{"formula": "Co at the Σ5 symmetric tilt grain boundary on the (210) plane with [001] tilt axis in fcc Rh", "case": "1 solute atom per 0.81 nm²", "xc": "RPBE", "remark": "the same calculation in r2SCAN missed its lab check", "segregation energy from a substitutional site in bulk Rh (negative if bound) (most stable site) [eV]": -0.21}